| Crystal | Symmetry | Theory | Remark | Energy of mixing from CaPb2Te3 and CaSn2Te3 in the Immm structure [meV/atom] |
|---|---|---|---|---|
| CaPbSnTe3 | Imm2 | PET-OMAD-S (machine-learned potential) | - | 0.756 |
| Ca2Pb3SnTe6 | C2 | optB88-vdW | doubtful: it includes the strain energy of another functional's geometry | 0.770 |
| Ca2PbSn3Te6 | C2 | hybrid DFT (HSE06) | - | 1.054 |